DFT results

With transition-state theory on rev-vdW-DF2//r2SCAN+rVV10, we obtain for the reaction O-H* + Ru(cymene)(chd) → O-Ru(chd)(cymene·H)* (Ru(cymene)(chd) = (1,3-cyclohexadiene)(p-cymene)ruthenium) on SiOCH model surface of methylated a-SiO2 (2.8 Si-CH3/nm², 1.4 OH/nm²) (1.45 nm² slab cell, gas phase at 10 Pa) (remark: this method missed its lab check on sticking probabilities; a lower path may exist; one patch of a glass that a learned potential made; the product can fall back, so it assumes a further step that takes 1 s; the slab may have a lower form; with estimated vibrations) a log10 of the net rate per site in s⁻¹ at 150 °C, ignoring competing reactions of -16.6, a log10 of the net rate per site in s⁻¹ at 250 °C, ignoring competing reactions of -16.5, a log10 of the net rate per site in s⁻¹ at 350 °C, ignoring competing reactions of -16.5 and a log10 of the net rate per site in s⁻¹ at 450 °C, ignoring competing reactions of -16.5.